AlN(10-10), with one F on each top Al and one H on each top N, after adsorbing 8.6 HF per nm², 0.93 nm² cell / r2SCAN+rVV10 (remark: a rebuilt layer, which a real surface needn't reach) / broken back-bond count per simulation cell 8
W at the Σ11 (332)[1-10] symmetric tilt grain boundary in bcc Mo, substituting for Mo, 4.3 solute atoms per nm² / PBEsol + Landauer transport (remark: the same calculation in r2SCAN missed its lab check on pure metals' clean boundaries; the solute hardly binds there; the solute's site lies off the boundary plane; may not be converged) / increase in resistance-area product over the clean boundary 0.016 fΩ m² / areal resistance 0.901 fΩ m² / average probability of electron reflection 52.9 % / ballistic Landauer conductance per unit area 0.5868 ×10¹⁵ S/m²
C2H2 on the Al/Co-terminated (110) surface of CoAl / optB88-vdW//rev-vdW-DF2 (remark: the same calculation in rev-vdW-DF2 missed its lab check) / E_ads (negative if bound) -2.90 eV / formation energy with CH4(g) and H2(g) as reference states 1.52 eV
α-quartz SiO2, Ir(Si), charge +2, spin 1/2, about C2 symmetry, nucleus: Ir with 4 O at 1.77 to 1.80 Å, part of the defect and with the most spin / PBEsol on HSE06 geometries (remark: transition-metal guests' couplings missed their lab check; much of the isotropic part may be the PAW potential's error; the PAW potential made test molecules' isotropic parts too large; the orbital term is left out, and may be large; the isotropic part lacks core polarization) / isotropic ¹⁹³Ir hyperfine coupling a -64.3 MHz
P at the Σ3 (112)[1-10] symmetric tilt grain boundary in fcc Cu, one solute atom per 0.63 nm² / r²SCAN (remark: not checked against measurements) / ΔE_seg,FS from substitutional bulk Cu, minimum-energy site on either fracture surface, negative if bound -1.36 eV
N vacancy near the interface of Si3N4 on polar GaN surfaces, interface 2 between GaN (N face, (000-1)) and amorphous Si3N4, 5.3 Å into the Si3N4, 3 Si nearest neighbours / HSE06 (remark: one site in one model; a metastable level; includes a wider rearrangement of the stack; the defect moves or rebonds away from this site; this method missed its lab check) / E(+2/+1) − E_V, with E_V of GaN 1.14 eV / energy from the +2/+1 defect transition level up to the GaN CBM 2.07 eV / thermodynamic transition level ε(+2/+1) relative to the valence band maximum of amorphous Si3N4 0.71 eV / thermodynamic transition level (+2/+1), energy below the conduction band minimum of amorphous Si3N4 3.74 eV
YAG (Y3Al5O12) (Ia-3d), interstitial P / DD-RSH-CAM (remark: a lower state may be missing; an unsure finite-size correction; the host's gap may be too wide; this method missed its lab check) / (5+/3+) defect level above the top of the valence band 3.57 eV / (5+/3+) defect level below the bottom of the conduction band 4.52 eV
rhombohedral GeTe, B(i), under the most favourable growth conditions for the dopant, Δμ_B = 0 eV relative to the elemental phase / r2SCAN+rVV10 with HSE06 band edges (remark: a lower state may be missing; not checked against measurements) / E_form at the VBM (q = +3) 2.05 eV / E_form at the VBM (q = +2) 2.55 eV / E_form at the VBM (q = 0) 2.71 eV / E_form at the VBM (q = -1) 3.01 eV / E_form at the VBM (q = -2) 3.30 eV / E_form at the VBM (q = -3) 3.73 eV
monoclinic HfO2 (#14), N(i)–H(i), total spin moment of 0 μB in the +2 charge state and 1 μB in the +1 charge state, with a metastable structure in the +1 charge state / HSE06 (remark: one charge is never the lowest (negative U)) / (2+/+) defect level above the top of the valence band 5.03 eV / (2+/+) defect level below the bottom of the conduction band 0.69 eV
polar Pca2₁ ZrO2 containing Dy on 18.8% of cation sites together with compensating O-site vacancies on 4.69% of O sites, fully relaxed, one Zr26Dy6O61 special quasirandom structure (SQS), single-domain, x_1 along the long axis and x_3 along P, with P referenced to fluorite / r²SCAN (remark: not checked against measurements; the polar phase is strongly distorted; a more distorted form of the stress-free polar phase is lower) / e33 -0.10 C m⁻² / e31 0.28 C m⁻² / e32 -0.36 C m⁻² / e15 0.19 C m⁻² / e24 0.79 C m⁻²
gaseous SeH(SiMe3)⁻, doublet, in loosely held pieces, anion of: hydrido(trimethylsilyl)selenium / ωB97X-D3(BJ) (remark: the ion is at best metastable) / zero-point vibrational energy 3.110 eV
AlCl adsorbed on Al-terminated θ-CuAl2(001), supercell area of 1.46 nm² / rev-vdW-DF2 (remark: not checked against measurements; lies above a mixture of thinner and denser layers in rev-vdW-DF2) / E_ads per adsorbate at 5.5 nm⁻² (average, negative = bound) -1.88 eV / E_ads per adsorbate at 6.8 nm⁻² (average, negative = bound) -1.86 eV
V_O near the interface of orthorhombic Hf0.5Zr0.5O2 with its (100) face on amorphous SiO2, 5.8 Å into the amorphous SiO2 from interface 2, at a site bonded to 2 Si, Fermi level at the VBM of orthorhombic Hf0.5Zr0.5O2, against O2 molecules / HISS (remark: one site in one model; not checked against measurements) / E_form(q = +2) 1.68 eV / E_form(q = +1) 3.51 eV / E_form(q = 0) 4.97 eV
oxidation of the In–P bond in the InP cluster model In(OH)2(H2O)-PH2 by HO2⁻ in water, 3 extra explicit H2O, [etchant] = 1 M, multistep oxidation pathway / PBE0-D3(BJ)/SMD//B3LYP-D4 (remark: this method missed its lab check; includes the metal's uptake of water; the metal may hold too few waters) / Gibbs energy change ΔG for forming the prereaction complex from the separated reactants at 25 °C -40.7 kJ/mol / Gibbs energy of the first transition state relative to the separated reactants (P-O forms, O-O breaks and 2 H transfers, 25 °C) 53.5 kJ/mol / Gibbs energy of the first intermediate relative to the separated reactants (with the bond whole and no new group other than water on the metal after the oxidant has split, 25 °C) -352.2 kJ/mol / G_rel(TS2) at 25 °C (In–O bond making, isolated reactants = 0) -334.7 kJ/mol / Gibbs energy of the second intermediate relative to the separated reactants (with the bond whole and a new group other than water on the metal after the oxidant has split, 25 °C) -334.3 kJ/mol / free energy at 25 °C of the third activated complex (2 hydrogen transfers) with the separated reactants taken as zero -310.5 kJ/mol
gaseous Nb(NMe2)5, name: pentakis(dimethylamido)niobium / ωB97M-V//ωB97X-D3(BJ) (remark: not checked against measurements) / vertical ionisation energy (VIE) 7.05 eV / IE_ad 6.16 eV / electron affinity (adiabatic) 0.55 eV / anion vertical detachment energy 1.00 eV
amorphous Si3N4 at surface coverages of 4.3 nm⁻² for NH2 and 4.3 nm⁻² for NH, band of the symmetric N-H stretch of weakly hydrogen-bonded NH2 bonded to Si (one mode per cell), 1.2 nm² surface cell / r2SCAN+rVV10 (remark: not checked against measurements; one small patch, and a learned potential made the glass) / I_IR per cell (E ⊥ surface) 5.0 km/mol